Calculated properties

Within r2SCAN+rVV10, the reaction NH3 → NH2* + H* (dissociative adsorption) on monolayer h-BN (lateral cell size 1.35 nm²) is found to have a H–N interatomic distance for the new bond in the product structure of 1.04 Å and a N–B interatomic distance for the new bond in the product structure of 1.54 Å.